DFT results

HSE06 predicts that Zr6O11 in Pmm2 has a computed band gap of 1.2 eV.
r2SCAN predicts that ScIn2S4 in Imma has a shear modulus of 17.1 GPa, a Young's modulus of 47.1 GPa, a Poisson ratio of 0.38, a density of 4.09 g/cm³, a hydrostatic bulk modulus of 62.5 GPa and a universal anisotropy index of 0.53.
r2SCAN+rVV10 predicts that C20H20Cl2N4PtS4 in P-1 has a mean Bader basin volume (N) of 13.5 Å³, a mean Bader basin volume (H) of 5.6 Å³, a mean Bader basin volume (Pt) of 20.3 Å³, a mean Bader basin volume (C) of 11.0 Å³, a mean Bader basin volume (S) of 26.4 Å³ and a mean Bader basin volume (Cl) of 35.4 Å³.
r2SCAN predicts that HfZrNi2Ge4 in P4mm has a formation energy of -0.6 eV per atom.